Computed values

HISS gives interstitial H in amorphous InGaZnO4 (cooled at 3 K/ps) (mean over sites) (remark: a learned potential made the glass; not checked against measurements; leaves out levels buried in the valence band, so may be too shallow; some of its traps are shallow in r2SCAN, and may ionise in a larger cell) a filled Kohn-Sham defect level relative to the conduction band minimum (charge -1, as a hydroxyl beside two trapped electrons) of -1.36 eV.

r²SCAN+rVV10 gives a C atom (bonded to 2 H and 2 C; one of 2 alike) of intact adsorbed tricarbonyl(1,3-cyclohexadiene)ruthenium on Ru(0001) slab with an ordered (2×2) overlayer of O adatoms in threefold hcp positions (¼ monolayer) (adsorbed at an areal density of 0.99/nm²) a C-H bond length (min) of 1.09 angstrom, a maximum bond distance r_max(C–H) of 1.10 angstrom, a shortest C–C bond of 1.51 angstrom, a longest C–C bond of 1.53 angstrom and a z − z(top heavy atom of the adsorbate-free surface) of 3.7 angstrom.